1. clean Cu(111), reaction HfCp(NMe2)3 → Hf(C5H5)(NMe2)2* + NMe2* (HfCp(NMe2)3 = (cyclopentadienyl)tris(dimethylamido)hafnium) at a full inhibitor layer of octylphosphonic acid (bound by OctPO3H2 → PC8H18O3* + ½ H2; 5.4 per nm²), less one molecule per cell,, at a gas pressure of 10 Pa, in a 1.48 nm² simulation cell: transition-state theory on r2SCAN+rVV10 (remark: not checked against measurements; a surface atom is drawn up, over an unknown barrier; from a constrained structure, not a true saddle; the inhibitors move aside, over an unknown barrier; the reference layer relaxed to a lower form; with estimated vibrations) log10 of the prefactor of the reaction from the adsorbed state in s⁻¹ at 250 °C 9.8, lg(k/s⁻¹) for the reaction starting from the adsorbed state, 250 °C -38.3
2. a-SiO₂ (4.1 OH/nm²), reaction O-H* + MoO2Cl2 → O-MoO2Cl* + HCl at a full inhibitor layer of phenylphosphonic acid (bound by PhPO3H2 + OH* → PC6H6O3* + H2O; 3.4 per nm²), less one molecule per cell,, at a gas pressure of 10 Pa, in a 1.45 nm² simulation cell: transition-state theory on ωB97M-V//r2SCAN+rVV10 (remark: not checked against measurements; one patch of a glass that a learned potential made; the slab has a lower form; with estimated vibrations) log₁₀ of the net reaction rate per surface site (s⁻¹) at 250 °C, side reactions ignored -0.8, log₁₀ of the net reaction rate per surface site (s⁻¹) at 400 °C, side reactions ignored -0.5, log₁₀ of the net reaction rate per surface site (s⁻¹) at 550 °C, side reactions ignored -0.6
3. F-terminated amorphous HfO₂ (6.7 F nm⁻²), reaction HfCl4 → HfCl3* + Cl* at a full inhibitor layer of aniline (bound by aniline → aniline*; 3.3 per nm²), less one molecule per cell,, at a gas pressure of 10 Pa, in a 1.19 nm² simulation cell: transition-state theory on r2SCAN+rVV10 (remark: not checked against measurements; a lower path may exist; from a constrained structure, not a true saddle; one patch of a glass that a learned potential made; the rate leaves out the wait in a deeper state, so may be far too fast; the slab has a lower form; the top may be a constrained point on the way into the layer; the top of the way in, as none of the reaction's own was located; with estimated vibrations) log10 of the prefactor of the reaction from the adsorbed state in s⁻¹ at 250 °C 13.1, lg(k/s⁻¹) for the reaction starting from the adsorbed state, 250 °C 6.3
4. bare W(110), reaction [C5H7O2]* + Hf(MeCp)2Me2 → Me* + [C5H7O2]Hf(MeCp)2Me* (Hf(MeCp)2Me2 = dimethylbis(methylcyclopentadienyl)hafnium) at a full inhibitor layer of acetylacetone (enol) (bound by Hacac → C5H7O2* + ½ H2; 2.7 per nm²), 1.48 nm² cell: rev-vdW-DF2//r2SCAN+rVV10 (remark: not checked against measurements; a higher saddle may lie on the way; an unconfirmed saddle) saddle-point energy relative to the isolated reactants 2.07 eV, activation energy from the adsorbed state 2.65 eV
5. bare Ru(0001), reaction C8H18O3P* + H2O → OctPO3H2 + OH* at a full inhibitor layer of octylphosphonic acid (bound by OctPO3H2 → PC8H18O3* + ½ H2; 5.7 per nm²), 1.57 nm² cell, gas at 10 Pa: transition-state theory on rev-vdW-DF2//r2SCAN+rVV10 (remark: r2SCAN+rVV10 missed its lab check on layers' densities and losses; a higher saddle may lie on the way; includes a rearrangement of the surface; other bonds change too) activation energy for reaction out of the adsorbed state from the Arrhenius equation at 250 °C 3.19 eV, lg(k/s⁻¹) for the reaction starting from the adsorbed state, 250 °C -18.1
6. bare TiN(100), reaction Mo(CO)6 → Mo(CO)5* + CO* at a full inhibitor layer of butanal (bound by butanal → C4H7O* + ½ H2; 5.6 per nm²), less one molecule per cell,, 1.78 nm² cell, gas at 10 Pa: transition-state theory on optB88-vdW//r2SCAN+rVV10 (remark: not checked against measurements; other bonds change too; the inhibitors move aside, over an unknown barrier; with estimated vibrations) lg(k/s⁻¹) for the reaction starting from the adsorbed state, 250 °C -6.2
7. amorphous WO₃ surface bearing 4.1 OH groups per square nanometer, a model of the native oxide on W metal, reaction O-H* + Mo(MeCp)(CO)2(NO) → O-Mo(CO)2(NO)* + MeCpH (Mo(MeCp)(CO)2(NO) = dicarbonyl(methylcyclopentadienyl)(nitrosyl)molybdenum), at a gas pressure of 10 Pa, in a 1.46 nm² simulation cell: transition-state theory on rev-vdW-DF2//r2SCAN+rVV10 (remark: this method missed its lab check on sticking probabilities; a lower path may exist; one patch of a glass that a learned potential made) activation energy for reaction out of the adsorbed state from the Arrhenius equation at 250 °C 0.73 eV, lg(k/s⁻¹) for the reaction starting from the adsorbed state, 250 °C 5.6, log10 of the rate constant of the reverse reaction in s⁻¹ at 250 °C 9.3, decadic logarithm of the reaction probability per incident molecule at 250 °C -6.2
8. clean Mo(110), reaction MoO2Cl2 → MoO2Cl* + Cl* at a full inhibitor layer of phenylphosphonic acid (bound by PhPO3H2 → PC6H6O3* + ½ H2; 2.0 per nm²), at a gas pressure of 10 Pa, in a 1.54 nm² simulation cell: transition-state theory on optB88-vdW//r2SCAN+rVV10 (remark: not checked against measurements; an unconfirmed saddle; other bonds change too; with estimated vibrations) activation energy for reaction out of the adsorbed state from the Arrhenius equation at 400 °C 1.15 eV, lg(k/s⁻¹) for the reaction starting from the adsorbed state, 400 °C 4.6, log10 of the rate constant of the reverse reaction in s⁻¹ at 400 °C 10.1, log10 of the forward turnover frequency in s⁻¹ at 400 °C, neglecting the reverse reaction 4.0
9. a-Al₂O₃ (7.2 OH/nm²), reaction O-H* + MoCl5 → O-MoCl4* + HCl at a full inhibitor layer of 1,2-ethanedithiol (bound by ethanedithiol + OH* → C2H5S2* + H2O; 2.7 per nm²), 1.11 nm² periodic slab model: optB88-vdW//r2SCAN+rVV10 (remark: not checked against measurements; an unconfirmed saddle; one patch of a glass that a learned potential made; the slab has a lower form) saddle-point energy relative to the isolated reactants 0.28 eV, activation energy from the adsorbed state 1.74 eV, TS energy on the inhibited surface relative to that on the uninhibited surface, each at its best site 1.51 eV
10. hydroxylated monoclinic ZrO2(-111), with 4.5 bridging OH per nm², carrying the product of Ru(C6H6)(chd) → Ru(C6H6)* + chd, reaction Ru(C6H6)* + H2 → RuH(C6H6·H)*, at a gas pressure of 10 Pa, in a 1.33 nm² simulation cell: transition-state theory on ωB97M-V//r2SCAN+rVV10 (remark: not checked against measurements; a lower path may exist; the path runs on past a lower product; with estimated vibrations) log10 of the rate constant of the reverse reaction in s⁻¹ at 250 °C 8.9